Calculated properties

Compound & Symmetry & Case & Theory & Remark & Result & measured \\
\hline
Ba2RuTiO6 & P4/mmm & - & SevenNet-l3i5 (machine-learned potential) & - & volume 13.2 Å³/atom & - \\
Zn$_{2}$SiO$_{4}$ & Fd$\bar{3}$m, #227 & - & PBEsol & - & calculated band gap E$_{g}$ 2.50 eV & Zn2SiO4 (willemite, R-3): band gap 5.4 eV \\
EuNi$_{2}$Ge$_{2}$ & I4/mmm, #139 & -1% uniaxial deformation along [110] & SevenNet-l3i5 (machine-learned potential) & - & volume 17.2 Å³/atom & - \\
Ti4CoAlN2 & P-6m2 & +1.5% uniaxial strain along [0001] & r²SCAN & - & D(E) averaged from about 0.2 eV below to about 0.2 eV above E$_{F}$ 0.747 states/eV per atom; E(ε) − E(0) 2.348 meV atom⁻¹; uniaxial normal stress (compression negative) 4.344 GPa & - \\
MoVSe$_{4}$ & P$\bar{6}$m2, #187 & - & rev-vdW-DF2 & - & magnetic moment 0.14 μB/atom & - \\
ZnAg$_{2}$Sn & Fm$\bar{3}$m, #225 & - & PET-MAD-S 1.6 (machine-learned potential) & - & heat of formation 0.14 eV/atom & - \\
Li$_{3}$SrGaTe$_{4}$ & P$\bar{4}$3m, #215 & - & PBEsol & - & average electron effective mass 0.27 m_0 & - \\
HfZrV2Si4 & Pmmm & on the lattice of HfZrTi2Si4 & PBE & - & D(E) averaged from about 0.2 eV below to about 0.2 eV above E$_{F}$ 0.654 states/eV per atom & - \\
sanmartinite (ZnWO$_{4}$) & - & biaxial ε$_{∥}$ = -0.5%, (001) plane & PBEsol & - & average electron effective mass 1.36 m_0 & - \\
Mg$_{3}$As$_{2}$ & Pn$\bar{3}$m, #224 & biaxial ε$_{∥}$ = +2.4%, (001) plane & r²SCAN & without LO-TO splitting & ω$_{max}$(Γ) 368 cm-1 & - \\
ordered In$_{0.25}$Ga$_{0.75}$Te$_{0.5}$Se$_{0.5}$ & P3m1, #156 & at 4 gigapascals & PET-OMat-S+D3(BJ) (machine-learned potential) & - & volume 25.6 Å³/atom & - \\
Li$_{5}$TaO$_{5}$ & C2/m, #12 & - & PBE & - & density ρ 4.486 g/cm3; mean NN distance 1.974 Å; unit cell dimension a 9.820 Å; unit-cell parameter b 4.024 Å; unit cell dimension c 5.847 Å; angle between the a and c axes of the conventional cell 108.7 degrees & - \\